Simulation summary

amorphous indium gallium zinc oxide with an atomic ratio of In:Ga:Zn = 3:1:1, O atom (of a hydroxyl; neighbours In at 2.14 Å (which has 4 O), In at 2.25 Å (6 O), In at 2.40 Å (6 O); H at 0.990 Å; 0.99 Å from the defect) at interstitial H (charge +1; as a hydroxyl; nearest metals In at 2.6 Å, In at 2.7 Å, In at 2.8 Å, Ga at 2.8 Å and In at 3.0 Å), broadened by 1 eV, energy scale aligned to the experimental peak of ZnO
functional: r2SCAN with half a core hole
remark: not checked against measurements; a learned potential made the glass
peak absorption cross section at the oxygen K edge (1st peak out of 3): 0.87 Mb
σ_peak (O K-edge, 2nd of 3 peaks): 1.44 Mb
σ_peak (O K-edge XAS, peak 3 of 3): 1.55 Mb

amorphous In-Ga-Zn oxide (In:Ga:Zn = 1:2:1), O atom (neighbours Ga at 1.86 Å (which has 4 O), Zn at 1.99 Å (4 O), In at 2.24 Å (5 O)), defect-free, quenched sample 3, 1 eV broadening, energy scale calibrated to ZnO's measured peak
functional: r2SCAN with a full core hole
remark: not checked against measurements; a learned potential made the glass
peak absorption cross section at the oxygen K edge (1st peak out of 3): 1.24 Mb
σ_peak (O K-edge, 2nd of 3 peaks): 0.82 Mb
σ_peak (O K-edge XAS, peak 3 of 3): 0.31 Mb

amorphous InGaZnO4 of low density (5.24 g/cm³), O atom (of a hydroxyl; neighbours Ga at 1.88 Å (which has 4 O), Zn at 1.93 Å (4 O); H at 1.005 Å; 1.0 Å from the defect) at interstitial H (charge +1; as a hydroxyl; nearest metals Ga at 2.5 Å, Zn at 2.5 Å, Zn at 2.9 Å, In at 3.1 Å and In at 3.4 Å), 1 eV broadening, energy scale calibrated to ZnO's measured peak
functional: r2SCAN with a full core hole
remark: not checked against measurements; a learned potential made the glass
peak absorption cross section at the oxygen K edge (1st peak out of 2): 1.18 Mb
σ_peak (O K-edge, 2nd of 2 peaks): 1.26 Mb

amorphous Ga2O3, O atom (neighbours Ga at 1.81 Å (which has 4 O), Ga at 1.84 Å (5 O), Ga at 1.90 Å (5 O)), defect-free, quenched sample 1, 1 eV broadening, energy scale calibrated to ZnO's measured peak
functional: r2SCAN with half a core hole
remark: not checked against measurements; a learned potential made the glass
peak absorption cross section at the oxygen K edge (1st peak out of 2): 1.42 Mb
σ_peak (O K-edge, 2nd of 2 peaks): 0.82 Mb

amorphous In₂O₃, O atom (neighbours In at 2.11 Å (which has 5 O), In at 2.12 Å (6 O), In at 2.13 Å (6 O), In at 2.34 Å (6 O)), defect-free, melt-quenched sample 3, broadened by 1 eV, energy scale aligned to the experimental peak of ZnO
functional: r2SCAN with half a core hole
remark: not checked against measurements; a learned potential made the glass
peak absorption cross section at the oxygen K edge (1st peak out of 3): 1.33 Mb
σ_peak (O K-edge, 2nd of 3 peaks): 1.05 Mb
σ_peak (O K-edge XAS, peak 3 of 3): 0.33 Mb

amorphous In-Ga-O with In:Ga = 3:1, O atom (neighbours Ga at 1.83 Å (which has 4 O), In at 2.12 Å (5 O), In at 2.14 Å (6 O); 3.62 Å from the defect) at an O vacancy (charge 0; the missing O was bonded to 2 In and 1 Ga; nearest metals Ga at 1.6 Å, In at 2.0 Å, In at 2.6 Å, In at 2.9 Å and In at 3.7 Å), broadened by 1 eV, energy scale aligned to the experimental peak of ZnO
functional: LAK with a full core hole on r2SCAN geometries
remark: not checked against measurements; a learned potential made the glass
peak absorption cross section at the oxygen K edge (1st peak out of 2): 1.13 Mb
σ_peak (O K-edge, 2nd of 2 peaks): 0.82 Mb

amorphous indium gallium zinc oxide with an atomic ratio of In:Ga:Zn = 1:3:2, O atom (of a hydroxyl; neighbours Ga at 1.91 Å (which has 4 O), Ga at 1.95 Å (4 O); H at 0.993 Å; 0.99 Å from the defect) at interstitial H (charge +1; as a hydroxyl; nearest metals Ga at 2.4 Å, Ga at 2.5 Å, Ga at 2.5 Å, Ga at 2.7 Å and In at 3.2 Å), broadened by 1 eV, energy scale aligned to the experimental peak of ZnO
functional: r2SCAN with a full core hole
remark: not checked against measurements; a learned potential made the glass
peak absorption cross section at the oxygen K edge (1st peak out of 2): 0.95 Mb
σ_peak (O K-edge, 2nd of 2 peaks): 1.73 Mb

amorphous indium gallium zinc oxide with an atomic ratio of In:Ga:Zn = 10:1:1, O atom (neighbours In at 2.10 Å (which has 6 O), Ga at 2.11 Å (5 O), In at 2.16 Å (6 O), In at 2.17 Å (6 O)), defect-free, melt-quenched sample 2, broadened by 1 eV, energy scale aligned to the experimental peak of ZnO
functional: r2SCAN with half a core hole
remark: not checked against measurements; a learned potential made the glass
peak absorption cross section at the oxygen K edge (1st peak out of 3): 0.89 Mb
σ_peak (O K-edge, 2nd of 3 peaks): 1.20 Mb
σ_peak (O K-edge XAS, peak 3 of 3): 0.44 Mb

amorphous In-Ga-Zn oxide (In:Ga:Zn = 5:1:3), O atom (of a hydroxyl; neighbours In at 2.09 Å (which has 6 O), In at 2.15 Å (6 O); H at 1.002 Å; 1.0 Å from the defect) at interstitial H (charge +1; as a hydroxyl; nearest metals In at 2.5 Å, In at 2.5 Å, In at 3.0 Å, In at 3.0 Å and In at 3.0 Å), 1 eV broadening, energy scale calibrated to ZnO's measured peak
functional: r2SCAN with half a core hole
remark: not checked against measurements; a learned potential made the glass
peak absorption cross section at the oxygen K edge (1st peak out of 2): 0.72 Mb
σ_peak (O K-edge, 2nd of 2 peaks): 1.60 Mb

amorphous In-Ga-Zn oxide (In:Ga:Zn = 2:1:1), O atom (neighbours Zn at 1.89 Å (which has 4 O), Zn at 1.96 Å (4 O), In at 2.09 Å (5 O), Zn at 2.19 Å (5 O); 2.5 Å from the defect) at an O vacancy (charge +2; the missing O was bonded to 3 In and 1 Zn; nearest metals In at 2.1 Å, In at 2.4 Å, Zn at 2.5 Å, In at 2.8 Å and Zn at 3.1 Å), 1 eV broadening, energy scale calibrated to ZnO's measured peak
functional: r2SCAN with a full core hole
remark: not checked against measurements; a learned potential made the glass; includes a lasting rearrangement of the glass
peak absorption cross section at the oxygen K edge (1st peak out of 5): 0.98 Mb
σ_peak (O K-edge, 2nd of 5 peaks): 0.89 Mb
σ_peak (O K-edge XAS, peak 3 of 5): 0.48 Mb
cross section at the 4th of 5 maxima in the O K-edge XANES: 0.45 Mb
cross section at the 5th of 5 maxima in the O K-edge XANES: 0.46 Mb

amorphous In-Ga-Zn oxide (In:Ga:Zn = 1:1:4), O atom (neighbours Zn at 1.95 Å (which has 5 O), Zn at 2.02 Å (4 O), Zn at 2.05 Å (4 O), In at 2.09 Å (5 O)), defect-free, quenched sample 3, 1 eV broadening, energy scale calibrated to ZnO's measured peak
functional: r2SCAN with a full core hole
remark: not checked against measurements; a learned potential made the glass
peak absorption cross section at the oxygen K edge (1st peak out of 3): 1.16 Mb
σ_peak (O K-edge, 2nd of 3 peaks): 0.55 Mb
σ_peak (O K-edge XAS, peak 3 of 3): 0.39 Mb

amorphous indium gallium zinc oxide with an atomic ratio of In:Ga:Zn = 1:1:2, O atom (neighbours Zn at 1.94 Å (which has 4 O), Zn at 1.97 Å (4 O), Zn at 1.99 Å (4 O), In at 2.25 Å (6 O)), defect-free, melt-quenched sample 3, broadened by 1 eV, energy scale aligned to the experimental peak of ZnO
functional: r2SCAN with a full core hole
remark: not checked against measurements; a learned potential made the glass
peak absorption cross section at the oxygen K edge (1st peak out of 3): 0.94 Mb
σ_peak (O K-edge, 2nd of 3 peaks): 1.09 Mb
σ_peak (O K-edge XAS, peak 3 of 3): 0.47 Mb

amorphous indium gallium zinc oxide with an atomic ratio of In:Ga:Zn = 1:3:6, O atom (of a hydroxyl; neighbours Zn at 1.94 Å (which has 3 O), Zn at 2.01 Å (4 O), Zn at 2.15 Å (4 O); H at 0.994 Å; 0.99 Å from the defect) at interstitial H (charge +1; as a hydroxyl; nearest metals Zn at 2.4 Å, Zn at 2.5 Å, Zn at 2.5 Å, Zn at 2.6 Å and Ga at 2.8 Å), broadened by 1 eV, energy scale aligned to the experimental peak of ZnO
functional: r2SCAN with half a core hole
remark: not checked against measurements; a learned potential made the glass
peak absorption cross section at the oxygen K edge (1st peak out of 2): 0.87 Mb
σ_peak (O K-edge, 2nd of 2 peaks): 1.69 Mb

amorphous In-Ga-O with In:Ga = 1:1, O atom (neighbours Ga at 1.91 Å (which has 5 O), In at 2.09 Å (4 O), In at 2.13 Å (5 O); 3.06 Å from the defect) at an O vacancy (charge 0; the missing O was bonded to 2 In and 1 Ga; nearest metals In at 1.8 Å, In at 2.3 Å, Ga at 3.0 Å, Ga at 3.1 Å and Ga at 3.3 Å), broadened by 1 eV, energy scale aligned to the experimental peak of ZnO
functional: LAK with a full core hole on r2SCAN geometries
remark: not checked against measurements; a learned potential made the glass
peak absorption cross section at the oxygen K edge (1st peak out of 4): 0.51 Mb
σ_peak (O K-edge, 2nd of 4 peaks): 0.93 Mb
σ_peak (O K-edge XAS, peak 3 of 4): 0.68 Mb
cross section at the 4th of 4 maxima in the O K-edge XANES: 0.63 Mb

amorphous indium gallium zinc oxide with an atomic ratio of In:Ga:Zn = 4:2:3, O atom (neighbours Zn at 1.90 Å (which has 4 O), Zn at 1.92 Å (4 O), Zn at 2.00 Å (4 O), Zn at 2.01 Å (5 O)), defect-free, melt-quenched sample 1, broadened by 1 eV, energy scale aligned to the experimental peak of ZnO
functional: LAK with a full core hole on r2SCAN geometries
remark: not checked against measurements; a learned potential made the glass
peak absorption cross section at the oxygen K edge (1st peak out of 3): 1.10 Mb
σ_peak (O K-edge, 2nd of 3 peaks): 1.03 Mb
σ_peak (O K-edge XAS, peak 3 of 3): 0.50 Mb

amorphous In-Ga-Zn oxide (In:Ga:Zn = 3:1:2), O atom (neighbours Ga at 1.87 Å (which has 4 O), In at 2.17 Å (5 O), In at 2.21 Å (6 O); 2.96 Å from the defect) at an O vacancy (charge 0; the missing O was bonded to 1 In, 1 Ga and 2 Zn; nearest metals Ga at 1.7 Å, Zn at 1.8 Å, Zn at 1.9 Å, In at 2.6 Å and Ga at 3.3 Å), 1 eV broadening, energy scale calibrated to ZnO's measured peak
functional: LAK with a full core hole on r2SCAN geometries
remark: not checked against measurements; a learned potential made the glass
peak absorption cross section at the oxygen K edge (1st peak out of 2): 0.88 Mb
σ_peak (O K-edge, 2nd of 2 peaks): 0.87 Mb

amorphous In-Ga-Zn oxide (In:Ga:Zn = 4:1:1), O atom (neighbours Zn at 1.94 Å (which has 5 O), In at 2.10 Å (6 O), In at 2.19 Å (6 O), In at 2.27 Å (6 O)), defect-free, quenched sample 4, 1 eV broadening, energy scale calibrated to ZnO's measured peak
functional: LAK with a full core hole on r2SCAN geometries
remark: not checked against measurements; a learned potential made the glass
peak absorption cross section at the oxygen K edge (1st peak out of 2): 0.81 Mb
σ_peak (O K-edge, 2nd of 2 peaks): 0.95 Mb

amorphous In-Zn-O with In:Zn = 1:3, O atom (neighbours Zn at 1.89 Å (which has 4 O), Zn at 1.93 Å (4 O), Zn at 1.95 Å (4 O), Zn at 1.96 Å (4 O)), defect-free, melt-quenched sample 4, broadened by 1 eV, energy scale aligned to the experimental peak of ZnO
functional: r2SCAN with half a core hole
remark: not checked against measurements; a learned potential made the glass
peak absorption cross section at the oxygen K edge (1st peak out of 4): 0.93 Mb
σ_peak (O K-edge, 2nd of 4 peaks): 1.12 Mb
σ_peak (O K-edge XAS, peak 3 of 4): 0.56 Mb
cross section at the 4th of 4 maxima in the O K-edge XANES: 0.53 Mb

amorphous indium gallium zinc oxide with an atomic ratio of In:Ga:Zn = 2:2:1, O atom (of a hydroxyl; neighbours Ga at 1.92 Å (which has 5 O), Zn at 2.00 Å (4 O); H at 0.995 Å; 1.0 Å from the defect) at interstitial H (charge +1; as a hydroxyl; nearest metals Ga at 2.3 Å, Zn at 2.5 Å, Zn at 2.9 Å, In at 3.0 Å and In at 3.1 Å), broadened by 1 eV, energy scale aligned to the experimental peak of ZnO
functional: LAK with a full core hole on r2SCAN geometries
remark: not checked against measurements; a learned potential made the glass
peak absorption cross section at the oxygen K edge (1st peak out of 3): 1.23 Mb
σ_peak (O K-edge, 2nd of 3 peaks): 1.33 Mb
σ_peak (O K-edge XAS, peak 3 of 3): 0.36 Mb

amorphous indium gallium zinc oxide with an atomic ratio of In:Ga:Zn = 2:1:2, O atom (of a hydroxyl; neighbours Ga at 1.88 Å (which has 4 O), Zn at 2.03 Å (4 O), Zn at 2.14 Å (6 O); H at 1.020 Å; 1.02 Å from the defect) at interstitial H (charge +1; as a hydroxyl; nearest metals Ga at 2.3 Å, Ga at 2.3 Å, Zn at 2.7 Å, In at 2.8 Å and Zn at 3.0 Å), broadened by 1 eV, energy scale aligned to the experimental peak of ZnO
functional: LAK with a full core hole on r2SCAN geometries
remark: not checked against measurements; a learned potential made the glass
peak absorption cross section at the oxygen K edge (1st peak out of 3): 1.36 Mb
σ_peak (O K-edge, 2nd of 3 peaks): 1.77 Mb
σ_peak (O K-edge XAS, peak 3 of 3): 0.44 Mb

amorphous indium gallium zinc oxide with an atomic ratio of In:Ga:Zn = 5:1:6, O atom (of a hydroxyl; neighbours In at 2.16 Å (which has 6 O), Zn at 2.16 Å (5 O), Zn at 2.18 Å (5 O); H at 0.966 Å; 0.97 Å from the defect) at interstitial H (charge +1; as a hydroxyl; nearest metals Zn at 2.6 Å, Zn at 2.6 Å, In at 2.6 Å, Zn at 2.8 Å and Zn at 2.8 Å), broadened by 1 eV, energy scale aligned to the experimental peak of ZnO
functional: r2SCAN with half a core hole
remark: not checked against measurements; a learned potential made the glass; includes a lasting rearrangement of the glass
peak absorption cross section at the oxygen K edge (1st peak out of 4): 0.87 Mb
σ_peak (O K-edge, 2nd of 4 peaks): 1.01 Mb
σ_peak (O K-edge XAS, peak 3 of 4): 0.97 Mb
cross section at the 4th of 4 maxima in the O K-edge XANES: 0.51 Mb